Simulation summary

PdLa3 in Cmcm / r2SCAN meta-GGA / net spin moment 0.03 Bohr magnetons per atom
UBaRbSe4 in I4mm / r²SCAN+rVV10 / net spin moment 0.00 Bohr magnetons per atom
Y6NiSn2 in P-62m / r2SCAN meta-GGA / net spin moment 0.40 Bohr magnetons per atom
SnLa4Sb2 in I-42d / r²SCAN+rVV10 / net spin moment 0.00 Bohr magnetons per atom
Ni9CoSb2 in P4/mmm / r2SCAN meta-GGA / net spin moment 0.33 Bohr magnetons per atom
CoCrAs in Pnma / r2SCAN meta-GGA / net spin moment 0.33 Bohr magnetons per atom
PuMgLi2Se4 in P2/m / r2SCAN meta-GGA / net spin moment 0.00 Bohr magnetons per atom
Sr2VO9P2 in Cc / r²SCAN+U / net spin moment 0.07 Bohr magnetons per atom
CrSc2Cs3Se6 in C2/m / r²SCAN+rVV10 / net spin moment 0.25 Bohr magnetons per atom
CrY2N3 in Immm / r2SCAN meta-GGA / net spin moment 0.00 Bohr magnetons per atom
ThFeCl6 in C2/c / r²SCAN+U+rVV10 / net spin moment 0.00 Bohr magnetons per atom
ZrInFeS3 in Cmcm / r2SCAN meta-GGA / net spin moment 0.50 Bohr magnetons per atom
EuLiAs in Pnma / r2SCAN meta-GGA / net spin moment 2.33 Bohr magnetons per atom
CuAgAs2O6 in C2/c / r2SCAN meta-GGA / net spin moment 0.00 Bohr magnetons per atom
MnSn2TeO8 in Cmmm / r²SCAN+U / net spin moment 0.00 Bohr magnetons per atom
UCu2NaI8 in P-1 / r²SCAN+U / net spin moment 0.00 Bohr magnetons per atom
herbertsmithite (Cu3ZnO6H6Cl2) / r²SCAN+U / net spin moment 0.00 Bohr magnetons per atom
NiCo2Ti in P4/mmm / r2SCAN meta-GGA / net spin moment 0.45 Bohr magnetons per atom
Fe2Rb3S4 in Pnma / r²SCAN+rVV10 / net spin moment 0.00 Bohr magnetons per atom
MoMnCo4 in F-43m / r2SCAN meta-GGA / net spin moment 1.55 Bohr magnetons per atom
OsGaLi4O6 in C2 / r2SCAN meta-GGA / net spin moment 0.00 Bohr magnetons per atom
Ti2ZrSe4 in C2/m / r2SCAN meta-GGA / net spin moment 0.26 Bohr magnetons per atom
Am3Si4 in Immm / r2SCAN meta-GGA / net spin moment 1.12 Bohr magnetons per atom
Th2S3 in Pnma / r2SCAN meta-GGA / net spin moment 0.06 Bohr magnetons per atom
V6MnGa5 in Cmmm / r2SCAN meta-GGA / net spin moment 0.00 Bohr magnetons per atom
Au8VMg2 in C2/m / r2SCAN meta-GGA / net spin moment 0.00 Bohr magnetons per atom
InBaN in C2/m / r²SCAN+rVV10 / net spin moment 0.00 Bohr magnetons per atom
Hf3FeSn in P21/m / r2SCAN meta-GGA / net spin moment 0.00 Bohr magnetons per atom
Ru2SrLiO8 in C2/m / r2SCAN meta-GGA / net spin moment 0.25 Bohr magnetons per atom
CaNi2As2O8 in R-3 / r²SCAN+U / net spin moment 0.00 Bohr magnetons per atom
CrTlFr2F6 in Fm-3m / r²SCAN+U / net spin moment 0.30 Bohr magnetons per atom
ZnCo2Mn in P4/mmm / r2SCAN meta-GGA / net spin moment 0.00 Bohr magnetons per atom